{"formula": "UMn2Sr3O9", "sg": "P-3m1", "xc": "DFT-r2SCAN", "MFA critical temperature T_c [K]": 687, "θ_CW [K]": 687, "magnon bandwidth [meV]": 178}
{"formula": "RuNiSrO6", "sg": "C2", "case": "99Ru Mössbauer spectrum", "xc": "DFT-r2SCAN", "Ru isomer shift δ (vs. Ru metal) [mm/s]": 0.33, "electric quadrupole interaction parameter eQV_zz for ruthenium [mm/s]": -0.73, "zz component of the Ru electric-field-gradient tensor in its principal axis system [×10²¹ V/m²]": -9.45, "EFG asymmetry parameter η at the Ru site": 0.21}